Calculations on P migration by the interstitial mechanism in AuAl2 [Fm-3m] (at rest P takes a site of Au and pushes that atom out, under 1 bar each of PH3 and H2, as if the solution stayed dilute and no compound formed) with r2SCAN + harmonic transition-state theory (remark: not checked against measurements; the lowest interstitial has a host atom off its site, which may take a high barrier to reach; in the undisturbed crystal it would dissolve less, bind to vacancies more strongly and perhaps move faster; reaching this path from the most stable site may cost more) yield a log₁₀ of the permeability Φ (atoms m⁻¹ s⁻¹) at 100 °C of -13.7, a log₁₀ of the permeability Φ (atoms m⁻¹ s⁻¹) at 400 °C of 3.1 and a log₁₀ of the permeability Φ (atoms m⁻¹ s⁻¹) at 800 °C of 11.0.